DFT results

Q: What does DFT-r2SCAN give for ordered In0.75Ga0.25P in Pm, No. 6?
A: The shear modulus (Hill average) is 37.87 GPa, the Young's modulus (Hill average) is 96.59 GPa, the Poisson's ratio (Hill average) is 0.275, the Vickers hardness (empirical estimate) is 5.718 GPa, the longitudinal speed of sound in a polycrystal is 5.156 km/s and the transverse speed of sound in a polycrystal is 2.871 km/s.

Task: estimate the PET-OMAD-S (machine-learned potential) result for ordered InSb0.25P0.75 in P-43m, No. 215.
Answer: shear modulus (Hill average) 27.67 GPa, Young's modulus (Hill average) 71.39 GPa, highest zone-centre vibration of the computed cell 296.8 cm⁻¹, energy of mixing from InP and InSb in the F-43m structure 36.98 meV/atom, Poisson's ratio (Hill average) 0.290 and Vickers hardness (empirical estimate) 4.178 GPa